First-principles data

bare (100) face of TiN, reaction Ru(dmbd)(CO)3 → Ru(dmbd)(CO)2* + CO* (Ru(dmbd)(CO)3 = tricarbonyl(2,3-dimethylbutadiene)ruthenium) at a full inhibitor layer of butanethiol (bound by BuSH → C4H9S* + ½ H2; 5.6 per nm²), less one molecule per cell,, 1.78 nm² surface unit cell by r2SCAN+rVV10 (remark: not checked against measurements; a spectator ligand has slipped on or left its metal; from a constrained structure, not a true saddle; its electronic state is in doubt; other bonds change too; the inhibitors move aside, over an unknown barrier; the reference layer relaxed to a lower form) => surface reaction barrier starting from the adsorbed state 2.72 eV
Ir(111) with adsorbed HCl by detailed balance with unit sticking on optB88-vdW//rev-vdW-DF2 (remark: the same calculation in rev-vdW-DF2 missed its lab check on binding energies) => log10 of the desorption rate constant in s⁻¹ at 200 °C 11.3, log10 of the desorption rate constant in s⁻¹ at 300 °C 11.6, log10 of the desorption rate constant in s⁻¹ at 400 °C 11.9
a Si dangling bond (backed by three Si) near the interface of SiO2 on Si(001), 0.7 Å into the Si from interface 2, total charge 0, reaction: Si• + H2 → Si-H + H by r2SCAN (remark: one path at one site in one model; the released atom ends up bonded, not free; an end point may not be fully relaxed; more than one step, with one saddle converged; only H's modes are counted; the same calculation in HSE06 missed its lab check) => zero-point energy correction to the forward activation energy, with hydrogen -0.122 eV, ZPE correction to the forward barrier (D) -0.086 eV, ZPE correction to the reverse activation energy (H) -0.206 eV, zero-point shift of the backward barrier, ²H -0.146 eV, reaction-energy shift from zero-point motion for ¹H 0.084 eV, ΔZPE of reaction for D 0.059 eV
Rh in Fm-3m, interstitial H, most stable site, H next to 6 Rh, H taken from H2 gas by PBEsol on rescaled r2SCAN geometries => solution energy E_sol excluding zero-point energy 0.07 eV, impurity solution energy after r2SCAN zero-point correction 0.06 eV
dissociative electron capture by gaseous HfHCl2 to give HfHCl⁻ and atomic chlorine by B2GP-PLYP-D3(BJ)//ωB97X-D3(BJ) (remark: not checked against measurements) => reaction threshold energy from thermochemistry at 0 K 4.43 eV
scandium trialuminide in #221, diffusion of interstitial sulfur, P_S2 = 1 bar, hypothetical dilute solution with compound formation suppressed by PBEsol + harmonic transition-state theory on rescaled r2SCAN geometries and vibrations (remark: not checked against measurements) => base-10 logarithm of the permeability in atoms per meter per second at 100 °C -9.2, base-10 logarithm of the permeability in atoms per meter per second at 400 °C 2.7, base-10 logarithm of the permeability in atoms per meter per second at 800 °C 8.3
antiparallel bilayer HfS2 with AbC AcB stacking, biaxially strained by +4%, stacking written from the bottom layer up, anion sites capitalized by rev-vdW-DF2 with spin-orbit coupling (remark: not checked against measurements) => VBM relative to the vacuum level above (at 0.25 of the way from Γ to K) -6.648 eV, VBM weight on layer 1 from the bottom 50 %, VBM weight on layer 2 from the bottom 50 %, conduction band minimum at M relative to the top vacuum level -5.209 eV, layer-resolved CBM weight (layer 1, numbered bottom to top) 52 %, layer-resolved CBM weight (layer 2, numbered bottom to top) 48 %
bare W(110) substrate, ordered monolayer of the alkyne C12H5F17 (R-C≡CH → RCC* + ½ H2, R = 1H,1H,2H,2H-perfluorodecyl), molecules packed at 2.36 per nm², 1 to a cell by optB88-vdW on rev-vdW-DF2 geometries (remark: this kind of calculation missed its lab check; such changes were mostly too negative; noisy by about 0.05 eV) => WF shift vs. uncoated substrate -0.03 eV